Simulation summary

Crystal & Symmetry & Case & Functional & Remark & Result \\
\hline
hexagonal Sc3O (11-20) surface & P6322 & t_film = 13.9 Å & HSE12s & - & density of states within about 0.2 eV of the Fermi level 0.824 states/eV per atom \\
orthorhombic Mn2Co3Al (100) surface & Cmmm & t_film = 7.9 Å & HSE06 hybrid DFT & - & work function 4.22 eV \\
CaLa2P & R-3m & (11-20) surface, 4.0 Å film & DFT (PBEsol) & - & surface energy 0.85 J/m2 \\
tetragonal VMo4Ge3 (101) surface & I4/mcm & t_film = 6.5 Å & HSE06 hybrid DFT & - & work function 4.33 eV \\
tetragonal Sc2VInN & P4/mmm & Vac_In^{×}, relative to the pure elements, supercell of 30 atoms & r2SCAN+D3(BJ) & doubtful: it includes the strain energy of another functional's geometry & formation energy 3.29 eV \\
orthorhombic Si4C3Ge & Pmc21 & - & PBEsol+D3(BJ) & doubtful: it includes the strain energy of another functional's geometry & formation energy 0.02 eV/atom \\
cubic MgZrRhGa & F-43m & - & r2SCAN meta-GGA & - & density of states within about 0.4 eV of the Fermi level 0.414 states/eV per atom \\
monoclinic TaAg3Pt & Cm & - & DFT (PBEsol) & - & bulk modulus 171 GPa \\